Simulation summary

r2SCAN meta-GGA run on 4H-SiC (P63mc) doped with manganese to 3.0×10²¹ cm⁻³ (6.25% of the carbon sites), periodic array of neutral dopants, site beside 4 Si (hexagonal), at the undoped r2SCAN lattice, site symmetry m (remark: not checked against measurements; another form is close in energy, and other methods may prefer it) finished: mean nearest-neighbour distance of manganese = 2.198 Å, shortest nearest-neighbour bond length at the manganese atom = 2.065 Å, d_max(Mn–NN) = 2.553 Å, off-centre displacement of manganese = 1.02 Å, total spin moment per impurity = 1 μ_B, ⟨d_NN⟩ of the replaced atom in the pure host = 1.886 Å